DFT results

## CuAu-ordered GaAlAs2 in P-4m2, Ta on Al's site, an ordered alloy
HSE results
remark: a charge may not be stable
maximum stable charge state: 2 e

## monoclinic gallia, substitutional Zn on the Ga site (ZnGa), on the 4i site with 4 O neighbours at a mean 1.85 Å
DD-RSH-CAM results
remark: a lower state may be missing; a further charge may be stable; this method missed its lab check
maximum stable charge state: 1 e
lowest stable defect charge state: -1 e

## alpha-tellurium(IV) oxide in No. 92, interstitial H (H_i)
DD-RSH-CAM results
remark: not checked against measurements
maximum stable charge state: 1 e
lowest stable defect charge state: -1 e

## HfZrO4 (hafnium zirconate) in No. 4, substitutional Al on the Zr site (AlZr), an ordered alloy
r2SCAN with HSE06 band edges results
remark: a further charge may be stable; this method missed its lab check
maximum stable charge state: 1 e
lowest stable defect charge state: -1 e

## monoclinic hafnium dioxide in No. 14, interstitial Mo (Mo_i)
r2SCAN with HSE06 band edges results
remark: a lower state may be missing; a further charge may be stable; the carriers may be the host's own; a charge may not be stable
maximum stable charge state: 6 e

## zincblende GeSi, substitutional Cd on the Si site (CdSi)
r2SCAN with HSE06 band edges results
remark: a further charge may be stable
maximum stable charge state: 0.00 e

## corundum (aluminium oxide), substitutional Ce on the Al site (CeAl)
HSE results
remark: a charge may not be stable; the carriers may be the host's own; not checked against measurements
maximum stable charge state: 2 e

## alpha-GeTe in R3m, Br on Te's site
HSE results
remark: this method missed its lab check
maximum stable charge state: 1 e
lowest stable defect charge state: 0.00 e

## h-BN in P63/mmc, Er on B's site
r2SCAN+rVV10 with HSE06 band edges results
maximum stable charge state: 1 e
lowest stable defect charge state: -1 e

## sphalerite zinc monoselenide, substitutional H on the Se site (HSe)
r2SCAN with HSE06 band edges results
remark: this method missed its lab check
maximum stable charge state: 1 e
lowest stable defect charge state: -1 e

## diamond-cubic germanium in No. 227, interstitial C (C_i)
r2SCAN with HSE06 band edges results
remark: a lower state may be missing; this method missed its lab check
maximum stable charge state: 1 e
lowest stable defect charge state: -1 e

## cristobalite-like germanium(IV) selenide in No. 122, substitutional B on the Se site (BSe)
r2SCAN+rVV10 with HSE06 band edges results
remark: a further charge may be stable
maximum stable charge state: -1 e
lowest stable defect charge state: -3 e

## B4C (tetraboron carbide) in No. 8, substitutional Cl on the C site (ClC), on the 2a site with 4 B neighbours at a mean 1.56 Å
DD-RSH-CAM results
maximum stable charge state: 3 e

## B1 magnesium monoxide, interstitial Pd (Pd_i)
HSE results
remark: a lower state may be missing; a charge may not be stable; this method missed its lab check
maximum stable charge state: 3 e

## 3C-carborundum, substitutional Ge on the C site (GeC)
DD-RSH-CAM results
remark: a charge may not be stable
maximum stable charge state: 2 e

## zircon-type ZrSiO4, substitutional Y on the Zr site (YZr)
DD-RSH-CAM results
remark: a lower state may be missing; the carriers may be the host's own; a charge may not be stable; a further charge may be stable; this method missed its lab check
maximum stable charge state: 1 e

## 2H-MoTe2 in P63/mmc, Ta on Mo's site
HSE results
remark: this method missed its lab check
maximum stable charge state: 0.00 e
lowest stable defect charge state: -1 e

## ferroelectric LiTaO3 in R3c, Sn on Ta's site
HSE results
remark: not checked against measurements
maximum stable charge state: 3 e
lowest stable defect charge state: -1 e

## t-zirconium oxide, interstitial H (H_i)
HSE results
maximum stable charge state: 1 e
lowest stable defect charge state: -1 e

## monoclinic arsenic(III) selenide in No. 14, substitutional La on the As site (LaAs), on the 4e site with 3 Se neighbours at a mean 2.42 Å
r2SCAN+rVV10 with HSE06 band edges results
remark: a further charge may be stable
maximum stable charge state: 2 e
lowest stable defect charge state: 0.00 e

## Si_Se point defect in suspended monolayer 2H-WSe2
dielectric-dependent range-separated hybrid r2SCAN results
highest stable charge state: 0.00 e
lowest thermodynamically stable charge state: -1 e

## wurtzite GaN in P63mc, Cu on Ga's site
HSE results
remark: this method missed its lab check
maximum stable charge state: 1 e
lowest stable defect charge state: -2 e

## zinc-blende AlAs in F-43m, Sr on Al's site
HSE results
remark: not checked against measurements
maximum stable charge state: 1 e
lowest stable defect charge state: -1 e

## FeSi-type ruthenium monosilicide, substitutional B on the Si site (BSi)
HSE results
remark: this method missed its lab check
maximum stable charge state: 0.00 e
lowest stable defect charge state: -1 e

## alpha-AlF3 in R-3c, Be on Al's site
r2SCAN with HSE06 band edges results
remark: a further charge may be stable; this method missed its lab check
maximum stable charge state: 0.00 e
lowest stable defect charge state: -1 e

## zincblende cadmium(II) sulfide, substitutional As on the Cd site (AsCd)
r2SCAN with HSE06 band edges results
remark: a further charge may be stable; a charge may not be stable
maximum stable charge state: 3 e

## rutile SnO2 in P42/mnm, La on Sn's site
DD-RSH-CAM results
remark: a lower state may be missing; the carriers may be the host's own; a charge may not be stable; a further charge may be stable; this method missed its lab check
maximum stable charge state: 1 e

## GeSi3 in No. 115, substitutional Bi on the Ge site (BiGe), an ordered alloy
HSE results
remark: a further charge may be stable; this method missed its lab check
maximum stable charge state: 1 e
lowest stable defect charge state: 0.00 e

## bixbyite In2O3 in Ia-3, Rh on In's site, on the 8a site with 6 O neighbours at a mean 2.18 Å
HSE results
remark: a charge may not be stable; the carriers may be the host's own
maximum stable charge state: 4 e

## CaF2 in Fm-3m, interstitial C
DD-RSH-CAM results
remark: a lower state may be missing; the guest may have taken a host atom's site; this method missed its lab check
maximum stable charge state: 4 e

## rhombohedral molybdenum(IV) sulfide, interstitial Co (Co_i)
HSE results
remark: a lower state may be missing; a charge may not be stable; this method missed its lab check
maximum stable charge state: 2 e

## Si2ON2 (disilicon dinitride oxide) in No. 36, substitutional S on the O site (SO)
r2SCAN with HSE06 band edges results
maximum stable charge state: 1 e
lowest stable defect charge state: -2 e